| Crystal | Space group | Method | Remark | Result |
|---|---|---|---|---|
| RaBaMn₄P₄ | P4/mmm | DFT (r2SCAN) | - | maximum magnetic moment on an individual atom 3.73 μB; net magnetization 0.00 T; energetic preference for ferromagnetism over the lowest-lying alternative ordering -508 meV per magnetic atom |
| NaPt₂IO₈ | C2/m | DFT (r2SCAN) | - | maximum magnetic moment on an individual atom 0.10 μB; net magnetization 0.03 T; magnitude of the spin polarization at the Fermi level 34 %; energetic preference for ferromagnetism over the lowest-lying alternative ordering 3 meV per magnetic atom |
| Mn₃FeSb₄ | C2/m | DFT (r2SCAN) | - | maximum magnetic moment on an individual atom 3.84 μB; net magnetization 0.95 T; magnitude of the spin polarization at the Fermi level 8 %; energetic preference for ferromagnetism over the lowest-lying alternative ordering 58 meV per magnetic atom |
| AlMo(OH)₆ | R3 | r²SCAN+U+rVV10 | - | maximum magnetic moment on an individual atom 1.79 μB; net magnetization 0.00 T; energetic preference for ferromagnetism over the lowest-lying alternative ordering -1 meV per magnetic atom |
| Ca2MnCrO6 | P21/c | DFT (r2SCAN) | - | maximum magnetic moment on an individual atom 2.36 μB; net magnetization 0.11 T; energetic preference for ferromagnetism over the lowest-lying alternative ordering -54.1 meV per magnetic atom |
| Cr₃F₇ | P2₁/m | r²SCAN+U | - | maximum magnetic moment on an individual atom 2.92 μB; net magnetization 0.00 T; energetic preference for ferromagnetism over the lowest-lying alternative ordering -61 meV per magnetic atom |
| MnAl₂O₅ | C2/m | r²SCAN+U | the magnetic order is undecided | maximum magnetic moment on an individual atom 2.65 μB; net magnetization 0.45 T; energetic preference for ferromagnetism over the lowest-lying alternative ordering 0.0 meV per magnetic atom |
| Ag₂RuTaO₆ | R3̄ | hybrid DFT (HSE06) | - | maximum magnetic moment on an individual atom 1.53 μB; net magnetization 0.00 T; energetic preference for ferromagnetism over the lowest-lying alternative ordering -92 meV per magnetic atom |
| B2 CoGa | Pm3̄m | DFT (r2SCAN) | - | maximum magnetic moment on an individual atom 0.72 μB; net magnetization 0.00 T; magnitude of the spin polarization at the Fermi level 0.0 %; energetic preference for ferromagnetism over the lowest-lying alternative ordering -39 meV per magnetic atom |
| NiNbO₃F | Cc | r²SCAN+U | - | maximum magnetic moment on an individual atom 1.71 μB; net magnetization 0.00 T; energetic preference for ferromagnetism over the lowest-lying alternative ordering -3 meV per magnetic atom |
| Li₂V₃WO₈ | C2/m | r²SCAN+U | the magnetic order is undecided | maximum magnetic moment on an individual atom 1.51 μB; net magnetization 0.39 T; energetic preference for ferromagnetism over the lowest-lying alternative ordering -18 meV per magnetic atom |
| CsOsO₃ | P6̄m2 | DFT (r2SCAN) | - | maximum magnetic moment on an individual atom 0.77 μB; net magnetization 0.00 T; energetic preference for ferromagnetism over the lowest-lying alternative ordering -93 meV per magnetic atom |
| GdRu₂B₂ | Fddd | DFT (r2SCAN) | - | maximum magnetic moment on an individual atom 7.01 μB; net magnetization 1.14 T; magnitude of the spin polarization at the Fermi level 10 %; energetic preference for ferromagnetism over the lowest-lying alternative ordering 1 meV per magnetic atom |
| WCl3 | R-3 | r²SCAN+U | - | maximum magnetic moment on an individual atom 1.91 μB; net magnetization 0.00 T; energetic preference for ferromagnetism over the lowest-lying alternative ordering -21 meV per magnetic atom |
| YFe₃NiB | P6/mmm | DFT (r2SCAN) | - | maximum magnetic moment on an individual atom 2.51 μB; net magnetization 0.00 T; magnitude of the spin polarization at the Fermi level 0.0 %; energetic preference for ferromagnetism over the lowest-lying alternative ordering -11 meV per magnetic atom |
| VCo₅Pt₂ | Pmmn | DFT (r2SCAN) | - | maximum magnetic moment on an individual atom 2.10 μB; net magnetization 0.89 T; magnitude of the spin polarization at the Fermi level 36 % |
| Cs₂WF₆ | C2/m | DFT (PBE) | - | maximum magnetic moment on an individual atom 0.89 μB; net magnetization 0.00 T; energetic preference for ferromagnetism over the lowest-lying alternative ordering -1 meV per magnetic atom |
| Fe₃NiAs₄ | P2₁/m | DFT (r2SCAN) | - | maximum magnetic moment on an individual atom 1.71 μB; net magnetization 0.44 T |
| Mn₂FeGaC | C2/m | DFT (r2SCAN) | - | maximum magnetic moment on an individual atom 2.95 μB; net magnetization 0.00 T; magnitude of the spin polarization at the Fermi level 0.0 %; energetic preference for ferromagnetism over the lowest-lying alternative ordering -48 meV per magnetic atom |
| Ni₂PdCl₆ | C2/m | r²SCAN+U | - | maximum magnetic moment on an individual atom 1.67 μB; net magnetization 0.00 T; energetic preference for ferromagnetism over the lowest-lying alternative ordering -2 meV per magnetic atom |
| Sc₂MnRh₅B₂ | P4/mbm | DFT (r2SCAN) | the magnetic order is undecided | maximum magnetic moment on an individual atom 3.89 μB; net magnetization 0.37 T; magnitude of the spin polarization at the Fermi level 27 %; energetic preference for ferromagnetism over the lowest-lying alternative ordering 0.0 meV per magnetic atom |
| CeIr₄Al₄ | P4/nmm | DFT (r2SCAN) | the magnetic order is undecided | maximum magnetic moment on an individual atom 0.76 μB; net magnetization 0.06 T; magnitude of the spin polarization at the Fermi level 38 %; energetic preference for ferromagnetism over the lowest-lying alternative ordering 0.0 meV per magnetic atom |
| Sr₂GaOsO₆ | I4/m | DFT (r2SCAN) | - | maximum magnetic moment on an individual atom 1.33 μB; net magnetization 0.00 T; energetic preference for ferromagnetism over the lowest-lying alternative ordering -56 meV per magnetic atom |
| Mn2Hg15S3 | C2/m | r²SCAN+rVV10 | - | maximum magnetic moment on an individual atom 3.95 μB; net magnetization 0.00 T; magnitude of the spin polarization at the Fermi level 0.0 %; energetic preference for ferromagnetism over the lowest-lying alternative ordering -12 meV per magnetic atom |